Crystal & Symmetry & Theory & Calculated band gap [eV] \\
\hline
Hg4Sr2Ba & Immm & MS-B86bl & 0.0 \\